Simulation summary

Compound	Symmetry	Functional	Remark	Energy relative to the composition-weighted average of CaCu6Ge2 and CaZn6Ge2 in their P4/mmm forms [meV atom⁻¹]
Ca2Zn7Cu5Ge4	Fmm2, orthorhombic	N12	doubtful: it includes the strain energy of another functional's geometry	-36.76